Compound; Case; Theory; Remark; Eb of one added Ru atom [eV]
AlHf2N MAX phase; Ru interstitial (Ru_i); r²SCAN; with the framework broken; 0.10